HSE06-D3(BJ)//r²SCAN+rVV10 with a CCSD(T) cluster correction predicts that the etch step (*Si)3SiF + H(g) → (*Si)2SiHF + *Si• (H• breaking the Si-Si back bond) on (111) surface of silicon with one F atop every top-layer Si atom (surface unit cell of 1.15 nm²) (remark: not checked against measurements; its electronic state is in doubt) has a reaction energy from the separated reactants to the product of -0.82 eV.
PBEsol (partly with r²SCAN force constants) + T-matrix and Boltzmann transport gives Mg-site Cu in B1 magnesium oxide (charge state -1, free-carrier scattering neglected, defect concentration 1 × 10²⁰ cm⁻³, T = 300 K, RTA) (remark: the same calculation in r2SCAN missed its lab check on dopants that give free carriers; the defect's scattering is probably a little low) a phonon frequency at 50% cumulative lattice thermal conductivity of 6.5 THz and a mean free path below which phonons carry 50% of the heat of 28 nm.
transition-state theory on ωB97M-V//r²SCAN+rVV10 gives the reaction MoF5* + H2 → MoHF4* + HF on AlN(0001) with θ(NH2) = 0.75 and θ(NH3) = 0.25 on top-layer Al, holding the chemisorbed fragment from N-H* + MoF6 → N-MoF5* + HF (A = 1.00 nm², P = 10 Pa) (remark: not checked against measurements; a lower path may exist; the adsorbed by-product has given its proton to another atom; the polar slab has an unscreened field; the precursor's own reaction is doubtful; the reference surface relaxed to a lower form) a log10 of the reverse rate constant in s⁻¹ at 250 °C of 6.8.
harmonic transition-state theory on rev-vdW-DF2 predicts that the reaction MoO2Br2* → MoO2Br* + Br* on Mo(110) (remark: this method missed its lab check on barriers; it probably has a faster way to split) has a log10 of the forward rate constant in s⁻¹ at 200 °C of 9.7, a log10 of the forward rate constant in s⁻¹ at 300 °C of 10.1, a log10 of the forward rate constant in s⁻¹ at 400 °C of 10.5, a log10 of the reverse rate constant in s⁻¹ at 300 °C, per site at unit coverages of 8.3 and a reactive sticking coefficient at 300 °C (log10) of 0.0.